DFT results

compound	space group	case	functional	result
TaMoFe4	P-3m1	+2.4% biaxial strain in the (0001) plane	TM	density of states within about 0.4 eV of the Fermi level 1.202 states/eV per atom; spin polarisation near the Fermi level -5.78 %; largest spin moment on one atom 1.434 μB
Ir1 Pb1 Rh1 Sc3	I4/mmm, #139	I4/mmm chemical order, 100% hetero-pairs	LAK	density of states within about 0.4 eV of the Fermi level 0.494 states/eV per atom
VCo6Ge6	P6/mmm	-	r²SCAN	density of states within about 0.4 eV of the Fermi level 0.664 states/eV per atom; spin polarisation near the Fermi level -41.78 %; largest spin moment on one atom 2.176 μB
Al4 Fe7 In1	P-3m1, #164	-	HSE	density of states within about 0.4 eV of the Fermi level 0.315 states/eV per atom; spin polarisation near the Fermi level -41.09 %; largest spin moment on one atom 3.036 μB
Ca1 Ga1 Pd1	P2_1/c, #14	-	r2SCAN+D3(BJ)-ATM	density of states within about 0.4 eV of the Fermi level 0.379 states/eV per atom
Zr4SnTe10	C2/m	-	r2SCAN+D3(BJ)	density of states within about 0.4 eV of the Fermi level 0.287 states/eV per atom
Cr2 Hg4 Rh3 Ru3	Pmmm, #47	same cell size and shape as Cr2Ru3Rh3Zn4	r²SCAN	density of states within about 0.4 eV of the Fermi level 0.789 states/eV per atom; spin polarisation near the Fermi level 26.71 %; largest spin moment on one atom 1.973 μB
Co1 Ir2 Ni3 Pd2 Si4	Fmm2, #42	+2.25% shear deformation between [010] and [100]	BLYP	density of states within about 0.4 eV of the Fermi level 0.521 states/eV per atom
N4 Nb2 V1 Zr1	P2/m, #10	spins antiparallel between neighbouring (100) planes	GGA-PBEsol	density of states within about 0.4 eV of the Fermi level 0.548 states/eV per atom; largest spin moment on one atom 0.585 μB
Mn1 Ru5 Sn6	C2/m, #12	-	GGA-PBEsol	density of states within about 0.4 eV of the Fermi level 0.853 states/eV per atom; spin polarisation near the Fermi level -10.18 %; shear modulus (Hill average) 65.63 GPa; Young's modulus (Hill average) 171.4 GPa; largest spin moment on one atom 3.207 μB; Poisson's ratio (Hill average) 0.306
C3 Fe6 N2	R-3m, #166	at 4 GPa	r²SCAN	density of states within about 0.4 eV of the Fermi level 0.769 states/eV per atom
Cl6 Cs1 Fe1 Mn1	P-31m, #162	-	SOGGA	density of states within about 0.4 eV of the Fermi level 0.610 states/eV per atom; spin polarisation near the Fermi level -22.21 %; largest spin moment on one atom 4.112 μB
Ca1 Cu4 O6 Pb1	Pmm2, #25	-	GGA-PBEsol	density of states within about 0.4 eV of the Fermi level 0.320 states/eV per atom
Ti3AlC2	P63/mmc	+3% shear strain between [1-100] and [0001]	HSE03	density of states within about 0.4 eV of the Fermi level 0.245 states/eV per atom; energy relative to the unstrained cell 4.785 meV/atom; shear stress 4.040 GPa
Mn3 Se4	P6_3/m, #176	-	r²SCAN	density of states within about 0.4 eV of the Fermi level 0.629 states/eV per atom; spin polarisation near the Fermi level -4.50 %; largest spin moment on one atom 3.548 μB
ordered Al0.5In0.5	Fdd2, #43	-	GGA-PBEsol	density of states within about 0.4 eV of the Fermi level 0.459 states/eV per atom; energy relative to the Pmma order -11.89 meV/atom
Ga1 Mn6 Sn5 Zr1	P-6m2, #187	same cell size and shape as ZrMn6GaPb5	r²SCAN	density of states within about 0.4 eV of the Fermi level 0.564 states/eV per atom; spin polarisation near the Fermi level -27.33 %; shear modulus (Hill average) 38.70 GPa; Young's modulus (Hill average) 91.60 GPa; elastic constant C11 100.1 GPa; elastic constant C12 21.12 GPa
HfTi2Si3	C2/c	-	MS-PBEl	density of states within about 0.4 eV of the Fermi level 0.398 states/eV per atom
Ru2Ir9Co	P4/mmm	+1% biaxial strain in the (100) plane	r²SCAN	density of states within about 0.4 eV of the Fermi level 0.914 states/eV per atom; spin polarisation near the Fermi level -2.61 %
Zn6STeSe4	C2/m	-	r²SCAN	density of states within about 0.4 eV of the Fermi level 0.297 states/eV per atom
YZnPb	P63/mmc	-	r2SCAN+rVV10+SOC	density of states within about 0.4 eV of the Fermi level 0.170 states/eV per atom
Ba1 Ca1 Co4 Ga8 Mg4 Sr2	I4/mmm, #139	-	r²SCAN	density of states within about 0.4 eV of the Fermi level 0.519 states/eV per atom
Hf3 S5 Te3 Zr1	P3m1, #156	+0.8% biaxial strain parallel to (0001)	rev-vdW-DF2	density of states within about 0.4 eV of the Fermi level 0.283 states/eV per atom; energy relative to the unstrained cell 1.017 meV/atom; mean in-plane stress, positive in tension 0.985 GPa
Co2 Si3 Ti1 Zr2	Cmc2_1, #36	+1% biaxial strain parallel to (001)	HSE	density of states within about 0.4 eV of the Fermi level 0.509 states/eV per atom; energy relative to the unstrained cell 3.503 meV/atom; mean in-plane stress, positive in tension 3.714 GPa
Cd3 Ga1 In4 Zr8	I4/mmm, #139	uniaxial strain ε = -0.5% along [001]	r²SCAN	density of states within about 0.4 eV of the Fermi level 0.689 states/eV per atom; energy relative to the unstrained cell 0.123 meV/atom; uniaxial stress, positive in tension -0.401 GPa
Fe9 Pd1 Pt2	P4/mmm, #123	-	GGA-PBEsol	density of states within about 0.4 eV of the Fermi level 1.189 states/eV per atom; spin polarisation near the Fermi level -37.92 %; largest spin moment on one atom 2.669 μB
C6 Ge2 Si5 Sn3	P3m1, #156	+1.6% biaxial (0001) strain at constant perpendicular cell length	GGA-PBEsol	density of states within about 0.4 eV of the Fermi level 0.127 states/eV per atom
N1 O1 Ti10	P-1, #2	uniaxial strain ε = -1% along [001]	GGA-PBEsol	density of states within about 0.4 eV of the Fermi level 0.870 states/eV per atom; energy relative to the unstrained cell 0.892 meV/atom; uniaxial stress, positive in tension -2.038 GPa
IrMn	P4/mmm	+1.5% biaxial strain in the (001) plane, other dimensions held	LDA (VWN)	density of states within about 0.4 eV of the Fermi level 1.038 states/eV per atom; largest spin moment on one atom 1.987 μB
WAlO4	Immm	-	N12	density of states within about 0.4 eV of the Fermi level 0.264 states/eV per atom
Cu2 Hf1 In2 Ni2 Ti1	I-4, #82	-	r²SCAN	density of states within about 0.4 eV of the Fermi level 0.495 states/eV per atom
Cu7 Ni5	Cmmm, #65	-	r²SCAN	density of states within about 0.4 eV of the Fermi level 0.702 states/eV per atom; spin polarisation near the Fermi level -45.97 %; largest spin moment on one atom 0.576 μB